{"formula": "the aqueous cleavage of the Si-C bond of Si(OH)-CH2 at a corner of the cage Si4(CH2)6, whose other corners bear H (a cluster model of SiC) by OH⁻", "case": "3 further explicit waters, etchant at 1 mol/L, associative path", "xc": "ωB97M-V/C-PCM//B3LYP-D4", "remark": "this method missed its lab check", "Gibbs energy of the reactant complex relative to the separated reactants (25 °C) [kJ/mol]": 0.3, "Gibbs energy of the first transition state relative to the separated reactants (Si-O forms, 25 °C) [kJ/mol]": 87.2, "Gibbs energy of the intermediate relative to the separated reactants (adduct, 25 °C) [kJ/mol]": 76.5, "Gibbs energy of the second transition state relative to the separated reactants (Si-C breaks and H transfer, 25 °C) [kJ/mol]": 122.1, "Gibbs energy of the product complex relative to the separated reactants (25 °C) [kJ/mol]": -68.4}
{"formula": "reaction of aqueous OH⁻ with the SiF₃–SbH₂ cluster (Sb-doped Si model) breaking the Si–Sb bond", "case": "3 additional explicit H₂O, etchant at 1 mol L⁻¹, associative reaction path", "xc": "ωB97M-V/SMD//B3LYP-D4", "remark": "this method missed its lab check", "Gibbs energy of the reactant complex relative to the separated reactants (25 °C) [kJ/mol]": 34.6, "Gibbs energy of the first intermediate relative to the separated reactants (adduct, 25 °C) [kJ/mol]": -64.4, "Gibbs energy of the second transition state relative to the separated reactants (Si-Sb breaks, 25 °C) [kJ/mol]": -33.9, "Gibbs energy of the second intermediate relative to the separated reactants (with the bond broken and a new group on the center, 25 °C) [kJ/mol]": -53.7, "Gibbs energy of the third intermediate relative to the separated reactants (with the bond broken and a new group on the center, 25 °C) [kJ/mol]": -36.3, "Gibbs energy of the fourth transition state relative to the separated reactants (H transfer, 25 °C) [kJ/mol]": -25.6}
{"formula": "breaking of the Ge-O bond of GeH₃-OH by the OH⁻ anion in aqueous medium", "case": "3 additional explicit H₂O, etchant at 1 mol L⁻¹, associative reaction path", "xc": "LC-ωPBE-D3(BJ)/SMD//B3LYP-D4", "remark": "this method missed its lab check", "Gibbs energy of the reactant complex relative to the separated reactants (25 °C) [kJ/mol]": 17.0, "Gibbs energy of the first transition state relative to the separated reactants (Ge-O forms and H transfer, 25 °C) [kJ/mol]": 42.9, "Gibbs energy of the intermediate relative to the separated reactants (adduct, 25 °C) [kJ/mol]": 38.0, "Gibbs energy of the second transition state relative to the separated reactants (Ge-O breaks and H transfer, 25 °C) [kJ/mol]": 43.4, "Gibbs energy of the product complex relative to the separated reactants (25 °C) [kJ/mol]": 15.6}
{"formula": "the aqueous cleavage of the Si-Si bond of SiH(OH)-SiH2 in the ring SiH(OH)(SiH2)5 (a cluster model of amorphous silicon) by HF", "case": "3 further explicit waters, etchant at 1 mol/L, associative path", "xc": "ωB97M-V/SMD//B3LYP-D4", "remark": "this method missed its lab check", "Gibbs energy of the reactant complex relative to the separated reactants (25 °C) [kJ/mol]": 18.8, "Gibbs energy of the first transition state relative to the separated reactants (Si-F forms and 2 H transfers, 25 °C) [kJ/mol]": 54.5, "Gibbs energy of the first intermediate relative to the separated reactants (adduct, 25 °C) [kJ/mol]": 52.3, "Gibbs energy of the second transition state relative to the separated reactants (Si-Si breaks, 25 °C) [kJ/mol]": 76.8, "Gibbs energy of the second intermediate relative to the separated reactants (with the bond broken and a new group on the center, 25 °C) [kJ/mol]": 59.9, "Gibbs energy of the third transition state relative to the separated reactants (2 H transfers, 25 °C) [kJ/mol]": 62.6}
{"formula": "aqueous H₂O₂ with NH₃ oxidizing the Ge-Ge bond of the germanium model cluster Ge(GeH₃)₃-GeH₃", "case": "extra explicit H2O: 3, etchant: 1 M and preassociated, oxidation: single-step", "xc": "ωB97M-V/SMD//B3LYP-D4", "remark": "this method missed its lab check", "Gibbs energy of the reactant complex relative to the separated reactants (25 °C) [kJ/mol]": 25.8, "Gibbs energy of the product complex relative to the separated reactants (25 °C) [kJ/mol]": -313.5}
{"formula": "oxidation of the Si–Ge bond in the SiGe cluster model SiH₂(GeH₃)-GeH₃ by H₂O₂ in aqueous solution", "case": "1 further explicit water, etchant at 1 mol/L, one-step oxidation", "xc": "DLPNO-CCSD(T)/CBS//B3LYP-D4 plus ωB97M-V/SMD solvation", "remark": "this method missed its lab check", "Gibbs energy of the reactant complex relative to the separated reactants (25 °C) [kJ/mol]": 29.2, "Gibbs energy of the transition state relative to the separated reactants (Si-O forms, Ge-O forms, Si-Ge breaks and O-O breaks, 25 °C) [kJ/mol]": 151.1, "Gibbs energy of the product complex relative to the separated reactants (25 °C) [kJ/mol]": -404.2}
{"formula": "the aqueous oxidation of the Si-Ge bond of SiH2(OH)-GeH3 (a cluster model of SiGe) by H2O2 with NH3", "case": "3 further explicit waters, etchant at 1 mol/L, its parts already together, multistep oxidation", "xc": "LC-ωPBE-D3(BJ)/SMD//B3LYP-D4", "remark": "this method missed its lab check", "Gibbs energy of the reactant complex relative to the separated reactants (25 °C) [kJ/mol]": 18.5, "Gibbs energy of the first transition state relative to the separated reactants (Si-O forms and H transfer, 25 °C) [kJ/mol]": 34.8, "Gibbs energy of the intermediate relative to the separated reactants (adduct, 25 °C) [kJ/mol]": 23.2, "Gibbs energy of the second transition state relative to the separated reactants (Ge-O forms, Si-Ge breaks, O-O breaks and H transfer, 25 °C) [kJ/mol]": 65.4, "Gibbs energy of the product complex relative to the separated reactants (25 °C) [kJ/mol]": -433.6}
{"formula": "Ge–H bond of Ge(GeH₃)₃–H, a germanium cluster model, cleaved by water with H₃PO₄ assisting, in water", "case": "3 extra explicit H2O, [etchant] = 1 M, direct route, no adduct", "xc": "ωB97M-V/C-PCM//B3LYP-D4", "remark": "this method missed its lab check", "Gibbs energy of the reactant complex relative to the separated reactants (25 °C) [kJ/mol]": 45.6, "Gibbs energy of the transition state relative to the separated reactants (Ge-O forms, Ge-H breaks and 3 H transfers, 25 °C) [kJ/mol]": 174.3, "Gibbs energy of the product complex relative to the separated reactants (25 °C) [kJ/mol]": 48.6}
{"formula": "the aqueous oxidation of the Si-Si bond of SiH3-SiH3 (a cluster model of silicon) by H2O2", "case": "no further explicit waters, etchant at 1 mol/L, one-step oxidation", "xc": "DLPNO-CCSD(T)/CBS//B3LYP-D4 plus ωB97M-V/SMD solvation", "remark": "this method missed its lab check", "Gibbs energy of the reactant complex relative to the separated reactants (25 °C) [kJ/mol]": 23.3, "Gibbs energy of the transition state relative to the separated reactants (2 Si-O bonds form, Si-Si breaks and O-O breaks, 25 °C) [kJ/mol]": 170.3, "Gibbs energy of the product complex relative to the separated reactants (25 °C) [kJ/mol]": -499.6}
{"formula": "Ge–Ge bond cleavage in GeH₂(OH)-GeH₃ (Ge cluster model) by H2O, assisted by NH₃, in aqueous solution", "case": "3 additional explicit H₂O, etchant at 1 mol L⁻¹, associative reaction path", "xc": "ωB97M-V/C-PCM//B3LYP-D4", "remark": "this method missed its lab check", "Gibbs energy of the reactant complex relative to the separated reactants (25 °C) [kJ/mol]": 27.1, "Gibbs energy of the first intermediate relative to the separated reactants (adduct, 25 °C) [kJ/mol]": 55.6, "Gibbs energy of the second transition state relative to the separated reactants (Ge-Ge breaks, 25 °C) [kJ/mol]": 101.8, "Gibbs energy of the second intermediate relative to the separated reactants (with the bond broken and a new group on the center, 25 °C) [kJ/mol]": 87.9, "Gibbs energy of the third transition state relative to the separated reactants (H transfer, 25 °C) [kJ/mol]": 114.6, "Gibbs energy of the product complex relative to the separated reactants (25 °C) [kJ/mol]": 15.0}
{"formula": "the aqueous cleavage of the Si-Si bond of Si(SiH3)(OH)2-SiH3 (a cluster model of silicon) by OH⁻", "case": "2 further explicit waters, etchant at 1 mol/L, associative path", "xc": "DLPNO-CCSD(T)/CBS//B3LYP-D4 plus ωB97M-V/SMD solvation", "remark": "this method missed its lab check", "Gibbs energy of the reactant complex relative to the separated reactants (25 °C) [kJ/mol]": -26.1, "Gibbs energy of the first transition state relative to the separated reactants (Si-O forms, 25 °C) [kJ/mol]": 26.5, "Gibbs energy of the first intermediate relative to the separated reactants (adduct, 25 °C) [kJ/mol]": 3.2, "Gibbs energy of the second transition state relative to the separated reactants (Si-Si breaks, 25 °C) [kJ/mol]": 8.2, "Gibbs energy of the second intermediate relative to the separated reactants (with the bond broken and a new group on the center, 25 °C) [kJ/mol]": -25.2, "Gibbs energy of the third transition state relative to the separated reactants (H transfer, 25 °C) [kJ/mol]": -23.2}
{"formula": "aqueous cleavage of the Si-B bond of SiH2(OH)-BH3⁻ (a cluster model of boron-doped silicon) by water (helped by H3PO4)", "case": "3 extra explicit H2O, [etchant] = 1 M, direct route, no adduct", "xc": "LC-ωPBE-D3(BJ)/SMD//B3LYP-D4", "remark": "this method missed its lab check", "Gibbs energy of the reactant complex relative to the separated reactants (25 °C) [kJ/mol]": 12.8, "Gibbs energy of the first transition state relative to the separated reactants (H transfer, 25 °C) [kJ/mol]": 72.7, "Gibbs energy of the intermediate relative to the separated reactants (with the bond whole, 25 °C) [kJ/mol]": 16.4, "Gibbs energy of the second transition state relative to the separated reactants (Si-O forms and Si-B breaks, 25 °C) [kJ/mol]": 31.5, "Gibbs energy of the product complex relative to the separated reactants (25 °C) [kJ/mol]": -56.4}
{"formula": "aqueous cleavage of the Si-N bond of Si(SiH3)2(NH2)-NHSiH3 (a cluster model of silicon-rich nitride) by water (helped by H3PO4)", "case": "3 additional explicit H₂O, etchant at 1 mol L⁻¹, associative reaction path", "xc": "LC-ωPBE-D3(BJ)/SMD//B3LYP-D4", "remark": "this method missed its lab check", "Gibbs energy of the reactant complex relative to the separated reactants (25 °C) [kJ/mol]": -6.3, "Gibbs energy of the first intermediate relative to the separated reactants (adduct, 25 °C) [kJ/mol]": -16.1, "Gibbs energy of the second transition state relative to the separated reactants (H transfer, 25 °C) [kJ/mol]": -5.5, "Gibbs energy of the second intermediate relative to the separated reactants (adduct, 25 °C) [kJ/mol]": -34.1, "Gibbs energy of the third transition state relative to the separated reactants (Si-O forms, 25 °C) [kJ/mol]": 3.4, "Gibbs energy of the third intermediate relative to the separated reactants (adduct, 25 °C) [kJ/mol]": -2.8}
{"formula": "Si(OH)₂F-GeH₃ + CH3C(O)OOH reaction in water (Si-Ge bond oxidation, cluster model of SiGe)", "case": "3 extra explicit H2O, [etchant] = 1 M, multistep oxidation pathway", "xc": "r2SCAN-D4/SMD//B3LYP-D4", "remark": "this method missed its lab check", "Gibbs energy of the reactant complex relative to the separated reactants (25 °C) [kJ/mol]": 14.6, "Gibbs energy of the first transition state relative to the separated reactants (Si-O forms and H transfer, 25 °C) [kJ/mol]": 40.3, "Gibbs energy of the intermediate relative to the separated reactants (adduct, 25 °C) [kJ/mol]": 31.5, "Gibbs energy of the second transition state relative to the separated reactants (Ge-O forms, Si-Ge breaks, O-O breaks and H transfer, 25 °C) [kJ/mol]": 22.1, "Gibbs energy of the product complex relative to the separated reactants (25 °C) [kJ/mol]": -451.7}
{"formula": "Sn–O bond cleavage in Sn(OH)₂F-OSn(OH)₃ (a cluster model of SnO₂) by HCl in aqueous solution", "case": "3 additional explicit water molecules, 1 M preassociated etchant, incoming ligand binds to the metal first", "xc": "ωB97M-V/C-PCM//B3LYP-D4", "remark": "this method missed its lab check; includes the metal's uptake of water; the metal may hold too few waters; forms with a further bridge, which can be much lower, were left out", "Gibbs energy of the reactant complex relative to the separated reactants (25 °C) [kJ/mol]": -112.9, "Gibbs energy of the first transition state relative to the separated reactants (Sn-Cl forms, 25 °C) [kJ/mol]": -97.4, "Gibbs energy of the intermediate relative to the separated reactants (with the bond whole and a new group other than water on the metal, 25 °C) [kJ/mol]": -164.6, "Gibbs energy of the second transition state relative to the separated reactants (Sn-O breaks, 25 °C) [kJ/mol]": -113.3, "Gibbs energy of the product complex relative to the separated reactants (25 °C) [kJ/mol]": -129.4}
{"formula": "cleavage of the Si-C bond in SiF₃-CH₂OH by aqueous HF₂⁻, a cluster model for as-deposited and plasma-treated low-k dielectrics", "case": "3 additional explicit H₂O, etchant at 1 mol L⁻¹, associative reaction path", "xc": "ωB97M-V/SMD//B3LYP-D4", "remark": "this method missed its lab check", "Gibbs energy of the reactant complex relative to the separated reactants (25 °C) [kJ/mol]": 26.1, "Gibbs energy of the first intermediate relative to the separated reactants (adduct, 25 °C) [kJ/mol]": -21.9, "Gibbs energy of the second transition state relative to the separated reactants (Si-F forms and H transfer, 25 °C) [kJ/mol]": 0.8, "Gibbs energy of the second intermediate relative to the separated reactants (adduct, 25 °C) [kJ/mol]": -9.1, "Gibbs energy of the third transition state relative to the separated reactants (Si-C breaks and H transfer, 25 °C) [kJ/mol]": 83.1, "Gibbs energy of the product complex relative to the separated reactants (25 °C) [kJ/mol]": -127.6}